First-principles data

monoclinic C8H5CrNO3 in P21/c, monoclinic by r2SCAN+rVV10 shifted to the HSE06 gap -> direct absorption onset at α = 1 μm⁻¹ 3.89 eV, calculated blueshift of the absorption onset from the bandgap 0.00 eV, direct absorption onset at α = 10 μm⁻¹ 3.96 eV, optical absorption coefficient for vertical transitions at a wavelength of 589 nm 0.00 per μm, limiting efficiency of a 0.5-micrometre-thick solar cell based on the direct absorption spectrum 0.1 %
triclinic SnBeK2F6 in P1, triclinic by r2SCAN shifted to the HSE06 gap -> direct absorption onset at α = 1 μm⁻¹ 5.95 eV, calculated blueshift of the absorption onset from the bandgap 0.04 eV, direct absorption onset at α = 10 μm⁻¹ 6.00 eV, optical absorption coefficient for vertical transitions at a wavelength of 589 nm 0.00 per μm, limiting efficiency of a 0.5-micrometre-thick solar cell based on the direct absorption spectrum 0.0 %
triclinic SnPO5H in P-1, triclinic by r2SCAN shifted to the HSE06 gap -> direct absorption onset at α = 1 μm⁻¹ 6.21 eV, calculated blueshift of the absorption onset from the bandgap 0.94 eV, direct absorption onset at α = 10 μm⁻¹ 6.84 eV, optical absorption coefficient for vertical transitions at a wavelength of 589 nm 0.00 per μm, limiting efficiency of a 0.5-micrometre-thick solar cell based on the direct absorption spectrum 0.0 %
orthorhombic C6H4CrErNO6 in P212121, orthorhombic by r2SCAN+rVV10 shifted to the HSE06 gap (remark: 4f levels left out) -> direct absorption onset at α = 1 μm⁻¹ 3.69 eV, calculated blueshift of the absorption onset from the bandgap 0.10 eV, direct absorption onset at α = 10 μm⁻¹ 4.06 eV, optical absorption coefficient for vertical transitions at a wavelength of 589 nm 0.00 per μm, limiting efficiency of a 0.5-micrometre-thick solar cell based on the direct absorption spectrum 0.5 %